bare W(110), reaction [C5H7O2]* + HfCp2Cl2 → Cl* + [C5H7O2]Hf(C5H5)2Cl* (HfCp2Cl2 = dichlorobis(cyclopentadienyl)hafnium) at a full inhibitor layer of acetylacetone (enol) (bound by Hacac → C5H7O2* + ½ H2; 2.7 per nm²), 1.48 nm² cell, gas at 10 Pa / transition-state theory on rev-vdW-DF2//r²SCAN+rVV10 (remark: not checked against measurements; an unconfirmed saddle; with estimated vibrations) / log10 of the rate constant from the adsorbed state in s⁻¹ at 250 °C -8.6
Y-doped anatase TiO₂ with 1 Y on the Ti sublattice and 1 Li at interstitial sites per 8 f.u., lowest arrangement found, stress-free, space group P1 / DFT (PBEsol) (remark: not checked against measurements; functionals give different space groups) / softest optical mode frequency at Γ (25 atoms per cell, LO-TO splitting not included) 59 1/cm / highest optical phonon frequency at q = 0 (25-atom cell, no non-analytical correction) 834 1/cm
Si₄₀C₄₄H₆₀ model of a-SiC:H at 42 at% H, reaction Si-Si + H2 → Si-H + H-Si of one molecule with one Si-Si bond, at one 2.49 Å bond picked for a low product, with the attacked Si bonded to 3 C and 1 Si, and the leaving Si to 1 H, 2 C and 1 Si at angles of 96°, 107° and 119° to the bond / transition-state theory on r²SCAN+rVV10 (remark: not checked against measurements; the glass is a bond-switching model; other bonds change too; no tunnelling or back reaction) / common logarithm of the preexponential factor A in s⁻¹ (T = 25 °C, zero-point contribution included) 13.5 / log10 of the reaction rate constant k in s⁻¹ at 400 °C, starting from the molecular precursor state beside the bond 7.1 / log10 per-bond rate (s⁻¹, equilibrated with 1 bar of gas, 400 °C) -8.6 / common logarithm of the preexponential factor A in s⁻¹ (T = 400 °C, zero-point contribution included) 13.0 / log10 of the reaction rate constant k in s⁻¹ at 900 °C, starting from the molecular precursor state beside the bond 9.4 / log10 per-bond rate (s⁻¹, equilibrated with 1 bar of gas, 900 °C) -2.2
one added water molecule (whole or as two hydroxyls) in amorphous InGaZnO4 of low density (5.24 g/cm³), at a site beside a void where it rests at charge 0 as two hydroxyls, with O bonded to Zn at 2.10 Å, Zn at 2.25 Å, In at 2.26 Å, and O bonded to Ga at 1.93 Å, Zn at 1.95 Å, Fermi level at the conduction band minimum, against water vapour / hybrid DFT (HSE06) (remark: a learned potential made the glass; not checked against measurements, and a related check on crystals missed; without dispersion; one site in one model) / formation energy at charge 0 -0.82 eV